First-principles data

* TiCrLi₂S₄ [P2/m]: r²SCAN nearest neighbours (Cr–S) 2.43 Å, nearest neighbours (Ti–S) 2.48 Å, nearest neighbours (Li–S) 2.57 Å
* C₂₁H₄₄LiN₃Si₂ [P1]: r2SCAN+rVV10 nearest neighbours (C–H) 1.09 Å, nearest neighbours (C–N) 1.47 Å, nearest neighbours (Si–N) 1.68 Å, nearest neighbours (Li–N) 1.89 Å
* TaYON₂ [P1]: r²SCAN nearest neighbours (Ta–N) 1.91 Å, nearest neighbours (Ta–O) 2.10 Å, nearest neighbours (Y–O) 2.23 Å, nearest neighbours (Y–N) 2.33 Å
* Sr2Pd3Zn6 [P-62m]: r²SCAN nearest neighbours (Zn–Zn) 2.54 Å, nearest neighbours (Pd–Zn) 2.55 Å, nearest neighbours (Sr–Pd) 3.19 Å
* AlTi [Pmma]: r²SCAN nearest neighbours (Al–Al) 2.77 Å, nearest neighbours (Ti–Ti) 2.78 Å
* TbCe₂Rb₃S₆ [C2/m]: r2SCAN+rVV10 nearest neighbours (Tb–S) 2.79 Å, nearest neighbours (Ce–S) 2.87 Å, nearest neighbours (Rb–S) 3.31 Å
* HfCuB [Cmcm]: r²SCAN nearest neighbours (B–B) 1.80 Å, nearest neighbours (Cu–B) 2.41 Å, nearest neighbours (Hf–B) 2.47 Å
* PdCa₃Sb₂ [Pnma]: r2SCAN+rVV10 nearest neighbours (Pd–Sb) 2.73 Å, nearest neighbours (Ca–Pd) 3.01 Å
* DyCuIn [P-62m]: r²SCAN nearest neighbours (Cu–In) 2.71 Å, nearest neighbours (Dy–Cu) 2.97 Å
* VAl₂La₃O₉ [C2/m]: r2SCAN+U nearest neighbours (Al–O) 1.88 Å, nearest neighbours (V–O) 1.95 Å, nearest neighbours (La–O) 2.66 Å
* C₁₄H₁₇N₃O₂ [P1̄]: r2SCAN+rVV10 nearest neighbours (H–O) 0.99 Å, nearest neighbours (H–N) 1.01 Å, nearest neighbours (C–H) 1.08 Å, nearest neighbours (C–C) 1.21 Å, nearest neighbours (C–N) 1.34 Å, nearest neighbours (C–O) 1.43 Å
* Rh₆Mg₅La [Cmmm]: r²SCAN nearest neighbours (Mg–Rh) 2.66 Å, nearest neighbours (La–Rh) 2.80 Å
* Ag₂Cu₃Pd₂ [C2/m]: r²SCAN nearest neighbours (Cu–Cu) 2.56 Å, nearest neighbours (Pd–Cu) 2.56 Å, nearest neighbours (Cu–Ag) 2.67 Å
* Mg₃Y₃N [Fd3̄m]: r²SCAN nearest neighbours (Y–N) 2.52 Å, nearest neighbours (Mg–Mg) 2.92 Å
* Ca2BiF [P4/nmm]: r²SCAN nearest neighbours (Ca–F) 2.37 Å, nearest neighbours (Bi–F) 3.24 Å
* CuBiSF₂ [Cmcm]: r²SCAN nearest neighbours (Cu–S) 2.12 Å, nearest neighbours (Bi–F) 2.35 Å